| compound | symmetry | system | functional | result |
|---|---|---|---|---|
| AuAg2InO2 | P21/m | - | PBE | formation energy from the elements -0.18 eV/atom |
| CuY | Pm-3m | (110) facet, thickness t = 9.7 Å | PBEsol | near-Fermi-level density of states (DOS, window half-width ≈ 0.2 eV) 0.845 states/eV per atom |